Calculated properties

At the rVV10 level, VWS3Se (P3m1) (on the lattice of TaWS3Se) shows a D(E) averaged from about 0.2 eV below to about 0.2 eV above E_F of 0.252 states/eV per atom, a degree of spin polarisation around E_F of -67.73 % and a highest spin moment of any atom of 0.841 Bohr magnetons. According to HSE06, NbCu₂Ag (P4/mmm, #123) has a D(E) averaged from about 0.2 eV below to about 0.2 eV above E_F of 0.541 states/eV per atom and an average Fermi velocity of 4.866 10⁵ m/s. At the LDA level, Au₂Ga₂Sn (P3̄m1, #164) shows a D(E) averaged from about 0.2 eV below to about 0.2 eV above E_F of 0.399 states/eV per atom. At the PBEsol level, Ti₆N (P3̄1m, #162) shows a D(E) averaged from about 0.2 eV below to about 0.2 eV above E_F of 0.883 states/eV per atom. At the HSE06 level, WAl₅ (R32, #155) (+2.4% uniaxial strain along [1-100]) shows a D(E) averaged from about 0.2 eV below to about 0.2 eV above E_F of 0.240 states/eV per atom, a strain energy E_s of 4.626 meV atom⁻¹ and an axial stress under uniaxial loading (tensile positive) of 3.667 GPa. At the LDA level, NiAl₅ (P3̄m1, #164) shows a D(E) averaged from about 0.2 eV below to about 0.2 eV above E_F of 0.385 states/eV per atom. At the HSE06 level, ScSbTe (P4/nmm) shows a D(E) averaged from about 0.2 eV below to about 0.2 eV above E_F of 0.364 states/eV per atom. According to LDA (VWN), SrNi₂Si₂ (I4/mmm, #139) (-1.2% biaxial strain in the (001) plane) has a D(E) averaged from about 0.2 eV below to about 0.2 eV above E_F of 0.586 states/eV per atom. According to PBEsol, Mo₄SnPN₂ (P6̄m2, #187) has a D(E) averaged from about 0.2 eV below to about 0.2 eV above E_F of 0.458 states/eV per atom, a Voigt–Reuss–Hill shear modulus of 65.20 GPa, a Young's modulus (Voigt–Reuss–Hill average) of 176.7 GPa, an elastic stiffness c11 of 314.3 GPa, an elastic stiffness c12 of 226.6 GPa and an elastic stiffness c13 of 113.3 GPa. According to r2SCAN, Y₂Sc₂Si₂N (I4/mmm, #139) has a D(E) averaged from about 0.2 eV below to about 0.2 eV above E_F of 0.789 states/eV per atom. At the HSE12s level, YIr₂GeP (I4mm, #107) shows a D(E) averaged from about 0.2 eV below to about 0.2 eV above E_F of 0.273 states/eV per atom. According to r2SCAN, VTi₃C₂N₂ (P4/mmm, #123) has a D(E) averaged from about 0.2 eV below to about 0.2 eV above E_F of 0.419 states/eV per atom. According to PBEsol, Ge₅Sn (P3m1, #156) has a D(E) averaged from about 0.2 eV below to about 0.2 eV above E_F of 0.058 states/eV per atom. At the r²SCAN+rVV10 level, PdAuIn₂ (P4/mmm, #123) (at 10 GPa) shows a D(E) averaged from about 0.2 eV below to about 0.2 eV above E_F of 0.240 states/eV per atom and an average Fermi velocity of 11.56 10⁵ m/s. According to HSE06, Cu₂Ag (Cmcm, #63) (on the lattice of Cu2In) has a D(E) averaged from about 0.2 eV below to about 0.2 eV above E_F of 0.237 states/eV per atom. At the r2SCAN level, Ti₅VC₃ (P31m, #157) shows a D(E) averaged from about 0.2 eV below to about 0.2 eV above E_F of 0.955 states/eV per atom. According to SCAN, NbNi₄Al₅ (P4/mmm, #123) has a D(E) averaged from about 0.2 eV below to about 0.2 eV above E_F of 0.371 states/eV per atom. At the r²SCAN+SOC level, SrFeN (P4/nmm) shows a D(E) averaged from about 0.2 eV below to about 0.2 eV above E_F of 0.252 states/eV per atom, a highest spin moment of any atom of 2.879 Bohr magnetons and a largest single-atom μ_orb (magnitude) of 0.063 Bohr magnetons. At the HSE06 level, Ta₂Si (ditantalum silicide) (I4/mcm, #140) shows a D(E) averaged from about 0.2 eV below to about 0.2 eV above E_F of 0.378 states/eV per atom. According to r2SCAN, ScTaAg (P4/nmm) has a D(E) averaged from about 0.2 eV below to about 0.2 eV above E_F of 0.680 states/eV per atom, a directionally averaged bare plasma frequency of 3.552 eV, a basal-plane Drude plasma energy ħω_p of 3.562 eV, a Drude plasma energy ħω_p along the c axis of 3.532 eV, a ρ × λ (directional average) of 18.82 10⁻¹⁶ Ω m² and a basal-plane ρλ of 17.82 10⁻¹⁶ Ω m². At the MVS level, CrB4 (Immm) (+1.6% uniaxial strain along [100]) shows a D(E) averaged from about 0.2 eV below to about 0.2 eV above E_F of 0.122 states/eV per atom. According to LDA, Pb2CaAsBr2Cl (P4/mmm) has a D(E) averaged from about 0.2 eV below to about 0.2 eV above E_F of 0.159 states/eV per atom, a Voigt–Reuss–Hill shear modulus of 18.24 GPa, a Young's modulus (Voigt–Reuss–Hill average) of 47.98 GPa, an elastic stiffness c11 of 99.57 GPa, an elastic stiffness c12 of 19.93 GPa and an elastic stiffness c13 of 12.91 GPa. At the MS1 level, SrZr₂Pt₂ (I4/mmm, #139) shows a D(E) averaged from about 0.2 eV below to about 0.2 eV above E_F of 0.520 states/eV per atom. At the LAK level, TaIrNiZn (I-4m2) shows a D(E) averaged from about 0.2 eV below to about 0.2 eV above E_F of 0.209 states/eV per atom and an average Fermi velocity of 2.756 10⁵ m/s.